DFT results

Sr2HfTiO6 (#25) | r2SCAN | average electron effective mass: 1.34 m_e
YScSi2O7 (#5), -0.8% (100) biaxial strain | PBEsol | average electron effective mass: 1.84 m_e
ordered Ge0.9Si0.1 (#119) | r2SCAN | average electron effective mass: 0.13 m_e
GaScBN3 (#156) | PBE | average electron effective mass: 0.94 m_e
ellisite (Tl3AsS3) (#160) | PBEsol | average electron effective mass: 0.31 m_e
NaLiHgTe2 (#115) | r2SCAN | average electron effective mass: 0.12 m_e
Sn4Hf3GeN8 (#6), -0.5% (100) biaxial strain | PBE | average electron effective mass: 0.43 m_e
Na2H6SnSe6, sheet | PBEsol+D3(BJ) | average electron effective mass: 0.60 m_e
Ga2Al3Sb5 (Imm2) | PBEsol | average electron effective mass: 0.05 m_e
ScPb2SbO6 (#44), -0.8% (100) biaxial strain | AM05 | average electron effective mass: 0.36 m_e
Sr2TiZrO6 (#87) | PBEsol (remark: doubtful) | average electron effective mass: 0.75 m_e
GaSc2N3 (P3m1) | LDA | average electron effective mass: 0.32 m_e
In2ClBr, sheet | r2SCAN | average electron effective mass: 0.38 m_e
CdZnSSe (P3m1), -0.75% biaxial strain in the (0001) plane | r2SCAN | average electron effective mass: 0.14 m_e
BiSbBr (#8) | r²SCAN+D3(BJ) (remark: doubtful: the gap is so narrow that the bands may be inverted) | average electron effective mass: 0.32 m_e
SnGeSi2O8 (#44), -1% (010) biaxial strain | LDA | average electron effective mass: 0.33 m_e
SrBiO3 (#14), +3% (001) biaxial strain | PBEsol | average electron effective mass: 0.39 m_e
ordered Sc0.5In0.5N (#31), uniaxial [001] strain of +2.4%, laterally clamped | r2SCAN | average electron effective mass: 0.34 m_e
chalcopyrite BeSiN2 (#122), uniaxial [001] strain of +1.6%, laterally clamped | PBEsol | average electron effective mass: 0.38 m_e
ordered Ga0.5Al0.5Sb (#26) | PBEsol | average electron effective mass: 0.13 m_e
Sn3GeO4 (C2/m), +3% uniaxial strain along [001] | PBEsol (remark: doubtful: the gap is so narrow that the bands may be inverted) | average electron effective mass: 0.30 m_e
InGa7Se7S (#156), uniaxial [11-20] strain of +2%, laterally clamped | PBE+D3(BJ) | average electron effective mass: 0.10 m_e
CdSSe4 (#31), -0.8% uniaxial strain parallel to [100] | PBE+D3(BJ) | average electron effective mass: 0.87 m_e
In3Ga2AlP6 (#8), at the lattice parameters of In3Ga2AlAs6 | r2SCAN | average electron effective mass: 0.06 m_e
NaCrSe2 (#166), +1.5% uniaxial strain parallel to [1-100] | LDA (remark: doubtful) | average electron effective mass: 0.35 m_e
ferroelectric LiNbO3 (#161), +2.4% (10-10) biaxial strain | PBE (remark: doubtful) | average electron effective mass: 1.08 m_e
GeSnO3 (Amm2) | PBE | average electron effective mass: 0.36 m_e
Sn2GeSi3N8 (#6) | PBEsol | average electron effective mass: 0.34 m_e
MgSnS2 (#129), at p = 2 GPa | optB88-vdW | average electron effective mass: 0.76 m_e
PbBr2 (#136), -1% (001) biaxial strain | PBEsol | average electron effective mass: 0.48 m_e
SrLa2TiO6 (R32) | LAK | average electron effective mass: 1.15 m_e
Li3Sb (#225), +2.4% (111) biaxial strain | GLLB-SC | average electron effective mass: 0.35 m_e